Computed values

With HSE06, we obtain for an As atom (bonded to 1 O at 1.79 Å, 1 Ga at 2.56 Å and 1 In at 2.70 Å; bonded to the added O; 0.9 Å into the In0.5Ga0.5As from the interface) at an As dangling bond (backed by one As, one Ga and one In) with O in place of the As (charge 0; 1.5 Å into the In0.5Ga0.5As from the interface) in a stack of Al2O3 on As-terminated In0.5Ga0.5As(001) (remark: one small model of the interface; the alloy is an ordered stand-in) an intrinsic-atomic-orbital (IAO) charge of As (ground state) of 0.34 e.